{"compound": "β-phase Si3N4 (0001) surface with areal densities of 6.0 NH2/nm² and 6.0 NH/nm²", "system": "band of the umbrella of CH3 bonded to Si (2 modes per cell) at the reacting site after the step N-H* + SiMe3Cl → N-SiMe2Cl* + CH4, simulation cell of 1.5 nm²", "method": "PBEsol", "remark": "not checked against measurements; the product may have lower forms; rough, from few k-points", "infrared intensity (per cell, summed over both in-plane directions) [km/mol]": 54}
{"compound": "hydroxylated monoclinic HfO2(-111) slab carrying 2.3 bridging and 2.3 terminal OH groups per square nanometer", "system": "band of the bend of OH bonded to two Hf (the highest in wavenumber of 5 such; 2 modes per cell) at the reacting site after the step (O)2HfCl2* + H2O → (O)2HfCl(OH)* + HCl (earlier: HfCl4 binds at O-H and loses Cl as HCl, then the grafted group loses Cl as HCl to another O-H), simulation cell of 1.3 nm²", "method": "rev-vdW-DF2", "remark": "not checked against measurements; the product may have lower forms", "infrared intensity (per cell, field normal to the surface) [km/mol]": 1.3}